First-principles data

We ran r2SCAN on CoIr2 (space group Cmcm, No. 63) and found that its number of electrons in occupied 3d states per Co atom is 7.7, its occupied Co 3d band center relative to the Fermi level is -2.72 eV, its number of electrons in occupied 5d states per Ir atom is 7.9 and its occupied Ir 5d band center relative to the Fermi level is -3.80 eV.
We ran r2SCAN on Y2CuSb (space group Amm2, No. 38) and found that its number of electrons in occupied 4d states per Y atom is 2.1, its occupied Y 4d band center relative to the Fermi level is -1.95 eV, its number of electrons in occupied 3d states per Cu atom is 9.7, its occupied Cu 3d band center relative to the Fermi level is -3.10 eV, its number of electrons in occupied 5s states per Sb atom is 1.5 and its occupied Sb 5s band center relative to the Fermi level is -10.08 eV.
When YHf2Pd9 (space group P4/mmm) is calculated with r2SCAN, the number of electrons in occupied 4d states per Y atom is 2.0, the occupied Y 4d band center relative to the Fermi level is -2.96 eV, the number of electrons in occupied 5d states per Hf atom is 2.7, the occupied Hf 5d band center relative to the Fermi level is -3.35 eV, the number of electrons in occupied 4d states per Pd atom is 9.3 and the occupied Pd 4d band center relative to the Fermi level is -3.19 eV.
When Tl5Se2Br (space group I4/mcm, No. 140) is calculated with r²SCAN+rVV10, the number of electrons in occupied 6s states per Tl atom is 1.8, the thallium 6s band centre (filled states only, valence band top at zero) is -5.19 eV, the number of electrons in occupied 6p states per Tl atom is 1.1, the number of electrons in occupied 4p states per Se atom is 4.5, the selenium 4p band centre (filled states only, valence band top at zero) is -2.28 eV and the number of electrons in occupied 4p states per Br atom is 5.3.